Calculated properties

Ca₃Ag₂ (100) surface (P4/mbm, No. 127), film thickness 8.0 Å by HSE06 → computed band gap 0.00 eV